First-principles data

Calculations on KTlSiS3 (space group C2/m) with r2SCAN+rVV10 yield a formation energy of -1.00 eV per atom.
With r2SCAN, we obtain for LuHfH4 (space group P4/mmm) a formation energy of -0.66 eV per atom.
With r2SCAN, we obtain for Mg₂RhPd (space group No. 225) a formation energy of -0.63 eV per atom.
Calculations on CePdSn (space group Pnma) with r2SCAN yield a formation energy of -0.93 eV per atom.
Calculations on NbFe₂Ni (space group No. 123) with r2SCAN yield a formation energy of 0.02 eV per atom.
With r2SCAN, we obtain for Zr₃Pt₃Sb₄ (space group No. 220) a formation energy of -0.91 eV per atom.
Calculations on La₈CuMn₇O₂₄ (space group No. 221) with r2SCAN+U yield a formation energy of -2.90 eV per atom.
Calculations on NbMoTe₄ (space group No. 6) with r2SCAN+rVV10 yield a formation energy of -0.42 eV per atom.
With r2SCAN+U, we obtain for PbCo(SeO₄)₂ (space group No. 12) a formation energy of -1.06 eV per atom.
With r2SCAN, we obtain for Ba3HoPu2O9 (space group P-3m1) a formation energy of -3.34 eV per atom.
With r2SCAN, we obtain for Ta6FeRu5 (space group Immm) a formation energy of -0.33 eV per atom.
With r2SCAN, we obtain for Y₃Mg₃PdSi₂ (space group No. 189) a formation energy of -0.73 eV per atom.